At the a mean-field microkinetic model on r2SCAN+rVV10//rev-vdW-DF2 (worse than guessing on published processes) level, CoSi thermal ALD with alternating Co2(CO)8 and SiH2I2 pulses, Co2(CO)8 first, on CoSi(100) with mixed Co–Si termination (doses: 10 Pa for 2 s then 100 Pa for 10 s, with 5 s purges) (remark: this model missed its lab check; growth from the precursor alone may be false; the model has no sink for the precursor's carbon, so any that stays limits growth; some by-products' volatility is assumed; the slab's lower magnetic state isn't used; no growth of CoSi, with solid SiC favoured; that may be false, as this functional puts deposition too far uphill) shows a net Co atom uptake per ALD cycle at 100 °C of 0.00 atoms/nm² and a net Si atom uptake per ALD cycle at 100 °C of 0.00 atoms/nm².

According to a mean-field microkinetic model on r2SCAN+rVV10//rev-vdW-DF2 (worse than guessing on published processes), thermal ALD of CoSi2 on Si-terminated CoSi2(111) from Co(EtCp)2, then Si2H6 (doses: 10 Pa for 2 s then 100 Pa for 10 s, with 5 s purges) (remark: this model missed its lab check; growth from the precursor alone may be false; the model has no sink for the precursor's carbon, so any that stays limits growth; no growth of CoSi2, with solid SiC favoured; that may be false, as this functional puts deposition too far uphill) has a net Co atom uptake per ALD cycle at 100 °C of 0.00 atoms/nm², a net Si atom uptake per ALD cycle at 100 °C of 0.00 atoms/nm², a net Co atom uptake per ALD cycle at 200 °C of 0.00 atoms/nm², a net Si atom uptake per ALD cycle at 200 °C of 0.00 atoms/nm², a net Co atom uptake per ALD cycle at 300 °C of 0.00 atoms/nm² and a net Si atom uptake per ALD cycle at 300 °C of 0.00 atoms/nm².